Calculations on Ni5Al3 (Cmmm) (0.2 at.% excess Al, with the a axis shorter than b) with PBEsol + transition-state theory with r2SCAN vibrations (remark: the same calculation in r2SCAN missed its lab check on diffusion in compounds; a lower path may exist) yield a Arrhenius activation energy at 300 °C of the net-transport (not tracer) diffusivity of Al (along b) of 3.04 eV, a log10 of the net-transport (not tracer) diffusivity of Al in cm²/s at 100 °C (along b) of -44.1, a log10 of the net-transport (not tracer) diffusivity of Al in cm²/s at 300 °C (along b) of -29.8 and a log10 of the net-transport (not tracer) diffusivity of Al in cm²/s at 400 °C (along b) of -25.8.

With PBEsol + transition-state theory with r2SCAN vibrations, we obtain for AuAl (P21/m) (0.2 at.% excess Au, cell with β = 92°) (remark: the same calculation in r2SCAN missed its lab check on diffusion in compounds; a lower path may exist) a Arrhenius activation energy at 300 °C of the net-transport (not tracer) diffusivity of Al (across (100)) of 1.38 eV, a log10 of the net-transport (not tracer) diffusivity of Al in cm²/s at 100 °C (across (100)) of -20.9, a log10 of the net-transport (not tracer) diffusivity of Al in cm²/s at 300 °C (across (100)) of -14.4 and a log10 of the net-transport (not tracer) diffusivity of Al in cm²/s at 400 °C (across (100)) of -12.6.

With PBEsol + transition-state theory with r2SCAN vibrations, we obtain for Cu3Al (Pmmn) (0.2 at.% Al excess, a < b) (remark: the same calculation in r2SCAN missed its lab check on diffusion in compounds; leaves out a mechanism that could be faster; a lower path may exist) a Arrhenius activation energy at 300 °C of the net-transport (not tracer) diffusivity of Al (along b) of 1.68 eV, a log10 of the net-transport (not tracer) diffusivity of Al in cm²/s at 100 °C (along b) of -27.1, a log10 of the net-transport (not tracer) diffusivity of Al in cm²/s at 300 °C (along b) of -19.2 and a log10 of the net-transport (not tracer) diffusivity of Al in cm²/s at 400 °C (along b) of -16.9.

Calculations on HfAl (Cmcm) (0.2 atomic percent excess aluminum) with RPBE + transition-state theory with r2SCAN vibrations (remark: the same calculation in r2SCAN missed its lab check on diffusion in compounds; a lower path may exist) yield a Arrhenius activation energy at 300 °C of the net-transport (not tracer) diffusivity of Al (along a) of 2.70 eV, a log10 of the net-transport (not tracer) diffusivity of Al in cm²/s at 100 °C (along a) of -38.5, a log10 of the net-transport (not tracer) diffusivity of Al in cm²/s at 300 °C (along a) of -25.8 and a log10 of the net-transport (not tracer) diffusivity of Al in cm²/s at 400 °C (along a) of -22.3.

With RPBE + transition-state theory with r2SCAN vibrations, we obtain for CuAl (C2/m) (off-stoichiometric, +0.2 at.% Cu, cell angle beta = 125 deg) (remark: the same calculation in r2SCAN missed its lab check on diffusion in compounds; leaves out a mechanism that could be faster; a lower path may exist) a Arrhenius activation energy at 300 °C of the net-transport (not tracer) diffusivity of Al (along a) of 1.44 eV, a log10 of the net-transport (not tracer) diffusivity of Al in cm²/s at 100 °C (along a) of -21.5, a log10 of the net-transport (not tracer) diffusivity of Al in cm²/s at 300 °C (along a) of -14.6 and a log10 of the net-transport (not tracer) diffusivity of Al in cm²/s at 400 °C (along a) of -12.8.

With PBEsol + transition-state theory with r2SCAN vibrations, we obtain for Al5W (P6322) (stoichiometric crystal) (remark: the same calculation in r2SCAN missed its lab check on diffusion in compounds; a lower path may exist) a Arrhenius activation energy at 300 °C of the net-transport (not tracer) diffusivity of Al (along c) of 2.18 eV, a log10 of the net-transport (not tracer) diffusivity of Al in cm²/s at 100 °C (along c) of -30.6, a log10 of the net-transport (not tracer) diffusivity of Al in cm²/s at 300 °C (along c) of -20.3 and a log10 of the net-transport (not tracer) diffusivity of Al in cm²/s at 400 °C (along c) of -17.5.

Calculations on Os2Al3 (I4/mmm) (stoichiometric crystal) with r2SCAN + transition-state theory with r2SCAN vibrations (remark: this method missed its lab check on diffusion in compounds; uses lower magnetic states in which it wasn't relaxed; a lower path may exist) yield a Arrhenius activation energy at 300 °C of the net-transport (not tracer) diffusivity of Al (along c) of 4.74 eV, a log10 of the net-transport (not tracer) diffusivity of Al in cm²/s at 100 °C (along c) of -64.1, a log10 of the net-transport (not tracer) diffusivity of Al in cm²/s at 300 °C (along c) of -41.8, a log10 of the net-transport (not tracer) diffusivity of Al in cm²/s at 400 °C (along c) of -35.6, a prefactor of the net-transport (not tracer) diffusivity of Al (along c) of 0.7 cm²/s and an activation volume of the net-transport (not tracer) diffusivity of Al (along c) of 1.11 atomic volumes.

Calculations on Al4Ca (I4/mmm) (0.2 at.% excess Al) with r2SCAN + transition-state theory with r2SCAN vibrations (remark: this method missed its lab check on diffusion in compounds; a lower path may exist) yield a Arrhenius activation energy at 300 °C of the net-transport (not tracer) diffusivity of Al (in the basal plane) of 1.01 eV, a log10 of the net-transport (not tracer) diffusivity of Al in cm²/s at 100 °C (in the basal plane) of -16.5, a log10 of the net-transport (not tracer) diffusivity of Al in cm²/s at 300 °C (in the basal plane) of -11.9, a log10 of the net-transport (not tracer) diffusivity of Al in cm²/s at 400 °C (in the basal plane) of -10.5, a prefactor of the net-transport (not tracer) diffusivity of Al (in the basal plane) of 0.001 cm²/s and an activation volume of the net-transport (not tracer) diffusivity of Al (in the basal plane) of 0.05 atomic volumes.

Calculations on OsAl (Pm-3m) (at stoichiometry) with PBEsol + transition-state theory with r2SCAN vibrations (remark: the same calculation in r2SCAN missed its lab check on diffusion in compounds; a lower path may exist) yield a Arrhenius activation energy at 300 °C of the net-transport (not tracer) diffusivity of Al of 5.32 eV, a log10 of the net-transport (not tracer) diffusivity of Al in cm²/s at 100 °C of -70.3, a log10 of the net-transport (not tracer) diffusivity of Al in cm²/s at 300 °C of -45.2 and a log10 of the net-transport (not tracer) diffusivity of Al in cm²/s at 400 °C of -38.3.

With RPBE + transition-state theory with r2SCAN vibrations, we obtain for Al3Ta (I4/mmm) (stoichiometric, D0_22 structure) (remark: the same calculation in r2SCAN missed its lab check on diffusion in compounds; a lower path may exist) a Arrhenius activation energy at 300 °C of the net-transport (not tracer) diffusivity of Al (in the basal plane) of 2.38 eV, a log10 of the net-transport (not tracer) diffusivity of Al in cm²/s at 100 °C (in the basal plane) of -33.4, a log10 of the net-transport (not tracer) diffusivity of Al in cm²/s at 300 °C (in the basal plane) of -22.2 and a log10 of the net-transport (not tracer) diffusivity of Al in cm²/s at 400 °C (in the basal plane) of -19.1.

Calculations on Pd2Al3 (P-3m1) (0.2 at.% excess Al) with r2SCAN + transition-state theory with r2SCAN vibrations (remark: this method missed its lab check on diffusion in compounds; a lower path may exist) yield a Arrhenius activation energy at 300 °C of the net-transport (not tracer) diffusivity of Al (in the basal plane) of 1.43 eV, a log10 of the net-transport (not tracer) diffusivity of Al in cm²/s at 100 °C (in the basal plane) of -21.2, a log10 of the net-transport (not tracer) diffusivity of Al in cm²/s at 300 °C (in the basal plane) of -14.5, a log10 of the net-transport (not tracer) diffusivity of Al in cm²/s at 400 °C (in the basal plane) of -12.6, a prefactor of the net-transport (not tracer) diffusivity of Al (in the basal plane) of 0.01 cm²/s and an activation volume of the net-transport (not tracer) diffusivity of Al (in the basal plane) of -0.53 atomic volumes.

With r2SCAN + transition-state theory with r2SCAN vibrations, we obtain for Al2Ca (Fd-3m) (at stoichiometry) (remark: this method missed its lab check on diffusion in compounds; a lower path may exist) a Arrhenius activation energy at 300 °C of the net-transport (not tracer) diffusivity of Al of 2.21 eV, a log10 of the net-transport (not tracer) diffusivity of Al in cm²/s at 100 °C of -30.5, a log10 of the net-transport (not tracer) diffusivity of Al in cm²/s at 300 °C of -20.1, a log10 of the net-transport (not tracer) diffusivity of Al in cm²/s at 400 °C of -17.2, a prefactor of the net-transport (not tracer) diffusivity of Al of 0.2 cm²/s and an activation volume of the net-transport (not tracer) diffusivity of Al of 0.81 atomic volumes.

With r2SCAN + transition-state theory with r2SCAN vibrations, we obtain for Al3Y (P6_3/mmc) (at stoichiometry) (remark: this method missed its lab check on diffusion in compounds; a lower path may exist) a Arrhenius activation energy at 300 °C of the net-transport (not tracer) diffusivity of Al (in the basal plane) of 3.48 eV, a log10 of the net-transport (not tracer) diffusivity of Al in cm²/s at 100 °C (in the basal plane) of -46.0, a log10 of the net-transport (not tracer) diffusivity of Al in cm²/s at 300 °C (in the basal plane) of -29.6, a log10 of the net-transport (not tracer) diffusivity of Al in cm²/s at 400 °C (in the basal plane) of -25.1, a prefactor of the net-transport (not tracer) diffusivity of Al (in the basal plane) of 10 cm²/s and an activation volume of the net-transport (not tracer) diffusivity of Al (in the basal plane) of 0.48 atomic volumes.

With PBEsol + transition-state theory with r2SCAN vibrations, we obtain for NiAl (Pm-3m) (0.2 atomic percent excess nickel) (remark: the same calculation in r2SCAN missed its lab check on diffusion in compounds; a lower path may exist) a Arrhenius activation energy at 300 °C of the net-transport (not tracer) diffusivity of Al of 2.91 eV, a log10 of the net-transport (not tracer) diffusivity of Al in cm²/s at 100 °C of -41.2, a log10 of the net-transport (not tracer) diffusivity of Al in cm²/s at 300 °C of -27.5 and a log10 of the net-transport (not tracer) diffusivity of Al in cm²/s at 400 °C of -23.7.

With PBEsol + transition-state theory with r2SCAN vibrations, we obtain for Al8Mo3 (C2/m) (stoichiometric crystal, cell with β = 101°) (remark: the same calculation in r2SCAN missed its lab check on diffusion in compounds; a lower path may exist) a Arrhenius activation energy at 300 °C of the net-transport (not tracer) diffusivity of Al (along b) of 2.76 eV, a log10 of the net-transport (not tracer) diffusivity of Al in cm²/s at 100 °C (along b) of -38.6, a log10 of the net-transport (not tracer) diffusivity of Al in cm²/s at 300 °C (along b) of -25.6 and a log10 of the net-transport (not tracer) diffusivity of Al in cm²/s at 400 °C (along b) of -22.0.

Calculations on CuAl2 (I4/mcm) (0.2 atomic percent excess copper) with r2SCAN + transition-state theory with r2SCAN vibrations (remark: this method missed its lab check on diffusion in compounds; a lower path may exist) yield a Arrhenius activation energy at 300 °C of the net-transport (not tracer) diffusivity of Al (along c) of 1.56 eV, a log10 of the net-transport (not tracer) diffusivity of Al in cm²/s at 100 °C (along c) of -23.7, a log10 of the net-transport (not tracer) diffusivity of Al in cm²/s at 300 °C (along c) of -16.3, a log10 of the net-transport (not tracer) diffusivity of Al in cm²/s at 400 °C (along c) of -14.3, a prefactor of the net-transport (not tracer) diffusivity of Al (along c) of 0.003 cm²/s and an activation volume of the net-transport (not tracer) diffusivity of Al (along c) of 1.07 atomic volumes.

Calculations on RuAl (Pm-3m) (0.2 atomic percent excess aluminum) with PBEsol + transition-state theory with r2SCAN vibrations (remark: the same calculation in r2SCAN missed its lab check on diffusion in compounds; uses lower magnetic states in which it wasn't relaxed; a lower path may exist) yield a Arrhenius activation energy at 300 °C of the net-transport (not tracer) diffusivity of Al of 3.30 eV, a log10 of the net-transport (not tracer) diffusivity of Al in cm²/s at 100 °C of -49.7, a log10 of the net-transport (not tracer) diffusivity of Al in cm²/s at 300 °C of -34.2 and a log10 of the net-transport (not tracer) diffusivity of Al in cm²/s at 400 °C of -29.9.

Calculations on Al3Ni (Pnma) (0.2 atomic percent excess aluminum) with r2SCAN + transition-state theory with r2SCAN vibrations (remark: this method missed its lab check on diffusion in compounds; leaves out a mechanism that could be faster; a lower path may exist) yield a Arrhenius activation energy at 300 °C of the net-transport (not tracer) diffusivity of Al (along c) of 2.36 eV, a log10 of the net-transport (not tracer) diffusivity of Al in cm²/s at 100 °C (along c) of -31.8, a log10 of the net-transport (not tracer) diffusivity of Al in cm²/s at 300 °C (along c) of -20.7, a log10 of the net-transport (not tracer) diffusivity of Al in cm²/s at 400 °C (along c) of -17.6, a prefactor of the net-transport (not tracer) diffusivity of Al (along c) of 1 cm²/s and an activation volume of the net-transport (not tracer) diffusivity of Al (along c) of 0.86 atomic volumes.

With r2SCAN + transition-state theory with r2SCAN vibrations, we obtain for Ni2Al3 (P-3m1) (0.2 atomic percent excess nickel) (remark: this method missed its lab check on diffusion in compounds; leaves out a mechanism that could be faster; a lower path may exist) a Arrhenius activation energy at 300 °C of the net-transport (not tracer) diffusivity of Al (along c) of 3.68 eV, a log10 of the net-transport (not tracer) diffusivity of Al in cm²/s at 100 °C (along c) of -51.6, a log10 of the net-transport (not tracer) diffusivity of Al in cm²/s at 300 °C (along c) of -34.2, a log10 of the net-transport (not tracer) diffusivity of Al in cm²/s at 400 °C (along c) of -29.4, a prefactor of the net-transport (not tracer) diffusivity of Al (along c) of 0.01 cm²/s and an activation volume of the net-transport (not tracer) diffusivity of Al (along c) of 1.35 atomic volumes.

Calculations on Pt2Al3 (P-3m1) (at stoichiometry) with r2SCAN + transition-state theory with r2SCAN vibrations (remark: this method missed its lab check on diffusion in compounds; a lower path may exist) yield a Arrhenius activation energy at 300 °C of the net-transport (not tracer) diffusivity of Al (along c) of 2.17 eV, a log10 of the net-transport (not tracer) diffusivity of Al in cm²/s at 100 °C (along c) of -30.9, a log10 of the net-transport (not tracer) diffusivity of Al in cm²/s at 300 °C (along c) of -20.6, a log10 of the net-transport (not tracer) diffusivity of Al in cm²/s at 400 °C (along c) of -17.8, a prefactor of the net-transport (not tracer) diffusivity of Al (along c) of 0.03 cm²/s and an activation volume of the net-transport (not tracer) diffusivity of Al (along c) of -0.46 atomic volumes.

With r2SCAN + transition-state theory with r2SCAN vibrations, we obtain for PtAl2 (Fm-3m) (0.2 atomic percent excess aluminum) (remark: this method missed its lab check on diffusion in compounds; a lower path may exist) a Arrhenius activation energy at 300 °C of the net-transport (not tracer) diffusivity of Al of 1.42 eV, a log10 of the net-transport (not tracer) diffusivity of Al in cm²/s at 100 °C of -22.2, a log10 of the net-transport (not tracer) diffusivity of Al in cm²/s at 300 °C of -15.5, a log10 of the net-transport (not tracer) diffusivity of Al in cm²/s at 400 °C of -13.6, a prefactor of the net-transport (not tracer) diffusivity of Al of 0.001 cm²/s and an activation volume of the net-transport (not tracer) diffusivity of Al of 0.08 atomic volumes.

With PBEsol + transition-state theory with r2SCAN vibrations, we obtain for PdAl (P2_13) (0.2 atomic percent excess palladium) (remark: the same calculation in r2SCAN missed its lab check on diffusion in compounds) a Arrhenius activation energy at 300 °C of the net-transport (not tracer) diffusivity of Al of 2.17 eV, a log10 of the net-transport (not tracer) diffusivity of Al in cm²/s at 100 °C of -31.9, a log10 of the net-transport (not tracer) diffusivity of Al in cm²/s at 300 °C of -21.7 and a log10 of the net-transport (not tracer) diffusivity of Al in cm²/s at 400 °C of -18.9.

Calculations on Ru2Al3 (I4/mmm) (0.2 at.% excess Ru) with r2SCAN + transition-state theory with r2SCAN vibrations (remark: this method missed its lab check on diffusion in compounds; uses lower magnetic states in which it wasn't relaxed; a lower path may exist) yield a Arrhenius activation energy at 300 °C of the net-transport (not tracer) diffusivity of Al (in the basal plane) of 2.42 eV, a log10 of the net-transport (not tracer) diffusivity of Al in cm²/s at 100 °C (in the basal plane) of -35.2, a log10 of the net-transport (not tracer) diffusivity of Al in cm²/s at 300 °C (in the basal plane) of -23.9, a log10 of the net-transport (not tracer) diffusivity of Al in cm²/s at 400 °C (in the basal plane) of -20.7, a prefactor of the net-transport (not tracer) diffusivity of Al (in the basal plane) of 0.002 cm²/s and an activation volume of the net-transport (not tracer) diffusivity of Al (in the basal plane) of 0.47 atomic volumes.